Simulation summary

Sc2FeC2 [C2/m] / r²SCAN / R(589 nm) 41.77 % / index of refraction n for 589 nm light 2.713 / optical extinction coefficient at a wavelength of 589 nm 2.202 / index of refraction n for 193 nm light 1.637 / optical extinction coefficient at a wavelength of 193 nm 1.695